* GaCl<sub>3</sub> in P-1, triclinic: rVV10 computed bandgap energy 3.57 eV
* NaNiO<sub>2</sub> in P2<sub>1</sub>/c, monoclinic, shear strain of +1.5% between the [100] and [010] directions: r²SCAN computed bandgap energy 0.27 eV
* CaNi4O8 in R-3m, +1% biaxial strain in the (0001) plane: HSE computed bandgap energy 1.51 eV
* PtGe2 in Fm-3m: SCAN computed bandgap energy 0.00 eV; vs expt.: PtGe2 (Pnnm): band gap = 0 eV (metallic, no gap)
* CaB<sub>2</sub>SiO<sub>6</sub> in R-3, rhombohedral, biaxially strained by +2% in the (11-20) plane: HSE computed bandgap energy 7.80 eV
* Ti2PtPd3 in Pmm2: GGA-PBEsol computed bandgap energy 0.00 eV
* ordered K<sub>1.5</sub>Rb<sub>0.5</sub>InSb in Pm, monoclinic: HSE computed bandgap energy 0.54 eV
* ordered InP<sub>0.6</sub>Sb<sub>0.4</sub> in R3m, rhombohedral: HSE computed bandgap energy 0.00 eV
* ordered Mg<sub>0.75</sub>Cd<sub>0.25</sub>Se in R-3m, rhombohedral, using the Mg<sub>3</sub>ZnSe<sub>4</sub> cell parameters: HSE computed bandgap energy 1.97 eV
* Ca4RuN4 in P-1: HSE computed bandgap energy 0.89 eV
* Fr<sub>3</sub>ScF<sub>6</sub> in I4/m, tetragonal: HSE computed bandgap energy 7.66 eV
* LaZn<sub>4</sub>Pd in F-43m, cubic: vdW-DF2 computed bandgap energy 0.00 eV
* AlSb in P63/mmc, +1% biaxial strain in the (0001) plane: HSEsol computed bandgap energy 0.00 eV; vs expt.: unstrained AlSb (cubic, F-43m): band gap = 1.62 eV (298 K)
* AuAg in P-6m2, hexagonal: DFT-LDA computed bandgap energy 0.00 eV
* TiNbVW in F-43m, cubic, external pressure of 6 GPa: HSE computed bandgap energy 0.00 eV
* SrPt<sub>3</sub>Tl<sub>2</sub> in P6/mmm, hexagonal: HSEsol+SOC computed bandgap energy 0.00 eV